| Formula | Space group | System | Method | Remark | Result |
|---|---|---|---|---|---|
| Si2Ti | Fddd | off-center P on the Ti site, cell axes in order of increasing length a, b, c | LAK + defect scattering theory | not checked against measurements | isotropic average of the dilute-limit defect resistivity per at.% 29.4 μΩ cm per at.% |
| Ta | Im-3m | S interstitial | LAK + defect scattering theory | - | residual resistivity increase per at.% of defects, dilute limit 8.80 μΩ cm per at.% |
| Al3Ti | I4/mmm | Ru atom occupying an Al lattice site, Al sublattice 4d, Strukturbericht D0_22 | LAK + defect scattering theory | not checked against measurements | isotropic average of the dilute-limit defect resistivity per at.% 45.6 μΩ cm per at.% |
| LuSi | Cmcm | off-center Cl on the Lu site | PBEsol + defect scattering theory | not checked against measurements | isotropic average of the dilute-limit defect resistivity per at.% 50.0 μΩ cm per at.% |
| CaSi | Cmcm | off-center Cl on the Si site | LAK + defect scattering theory | not checked against measurements | isotropic average of the dilute-limit defect resistivity per at.% 56.6 μΩ cm per at.% |
| Si3W5 | I4/mcm | off-center C on the W site, W site, Wyckoff 4b | LAK + defect scattering theory | not checked against measurements; may not be converged with the cell's size; spin-orbit coupling would change it | isotropic average of the dilute-limit defect resistivity per at.% 47.9 μΩ cm per at.% |
| Mo3Si | Pm-3n | off-center H on the Si site | PBEsol + defect scattering theory | not checked against measurements | residual resistivity increase per at.% of defects, dilute limit 5.05 μΩ cm per at.% |
| AlCu | C2/m | Al-on-Cu antisite defect, Cu site, Wyckoff position 4i, nearest neighbor Al at 2.49 Å, β = 125° | RPBE + defect scattering theory | not checked against measurements | isotropic average of the dilute-limit defect resistivity per at.% 2.73 μΩ cm per at.% |
| TaSi2 | P6222 | off-center N on Ta's site | r2SCAN + defect scattering theory | not checked against measurements; another form has nearly the same energy | isotropic average of the dilute-limit defect resistivity per at.% 63.8 μΩ cm per at.%; specific residual resistivity along the a axis (dilute limit) 79.6 μΩ cm per at.%; dilute-limit defect resistivity per at.% for current along c 32.3 μΩ cm per at.% |
| AlNi | Pm-3m | off-center F on the Al site | LAK + defect scattering theory | not checked against measurements | residual resistivity increase per at.% of defects, dilute limit 11.5 μΩ cm per at.% |
| CoSi2 | Fm-3m | Cu on Co's site | LAK + defect scattering theory | not checked against measurements | residual resistivity increase per at.% of defects, dilute limit 1.87 μΩ cm per at.% |
| AlRe2 | I4/mmm | Re self-interstitial | PBEsol + defect scattering theory | not checked against measurements; a host atom left its site as it relaxed | isotropic average of the dilute-limit defect resistivity per at.% 39.4 μΩ cm per at.% |
| RuSi | Pm-3m | Ti atom occupying a Si lattice site | PBEsol + defect scattering theory | not checked against measurements | residual resistivity increase per at.% of defects, dilute limit 8.96 μΩ cm per at.% |
| Al2La | Fd-3m | La self-interstitial, with one Al atom displaced off-site | PBEsol + defect scattering theory | not checked against measurements; less reliable, as a host atom has left its site | residual resistivity increase per at.% of defects, dilute limit 75.8 μΩ cm per at.% |
| NiSi | Pnma | Pd atom occupying a Si lattice site | RPBE + defect scattering theory | not checked against measurements | isotropic average of the dilute-limit defect resistivity per at.% 12.1 μΩ cm per at.% |
| AlRu | Pm-3m | W atom occupying a Ru lattice site | RPBE + defect scattering theory | not checked against measurements | residual resistivity increase per at.% of defects, dilute limit 6.68 μΩ cm per at.% |